Simulation summary

With LDA, we obtain for TaRu₃ (Pm3̄m) (remark: doubtful: it includes the strain energy of another functional's geometry) a ΔE_f of -0.15 eV atom⁻¹.

With LDA, we obtain for AlSb (I-4m2) a ΔE_f of 0.05 eV atom⁻¹. Experimentally, AlSb (F-43m) has a formation enthalpy of -50.2 kJ/mol.

Calculations on AsCuS₂ (P3m1) with PET-OMAD-S (machine-learned potential) yield a ΔE_f of -0.17 eV atom⁻¹.

With PBE, we obtain for In₂AlGaSb₄ (R3m) a ΔE_f of -0.13 eV atom⁻¹.

With PBE, we obtain for PbCdSeTe (P3m1) a ΔE_f of -0.42 eV atom⁻¹.

Calculations on Ba₂BiTaO₆ (Amm2) (Amm2 symmetry before relaxation) with LDA (remark: doubtful: it includes the strain energy of another functional's geometry) yield a ΔE_f of -2.85 eV atom⁻¹.

Calculations on HfTa₅Ti₄Si₆ (Amm2) with PBE yield a ΔE_f of -0.68 eV atom⁻¹.

Calculations on Hf₃Ta₂ (P3m1) with PBEsol yield a ΔE_f of 0.21 eV atom⁻¹.

With PBE, we obtain for GeC (germanium carbide) (Pm) a ΔE_f of 0.72 eV atom⁻¹.

With LDA, we obtain for Hf2MoTiO8 (Pmm2) a ΔE_f of -3.30 eV atom⁻¹.

Calculations on SnHfS₂Te₂ (Pm) with PBE+D3(BJ) yield a ΔE_f of -0.75 eV atom⁻¹.

With vdW-DF2, we obtain for SrCaScTcO₆ (F4̄3m) (remark: doubtful: it includes the strain energy of another functional's geometry) a ΔE_f of -2.92 eV atom⁻¹.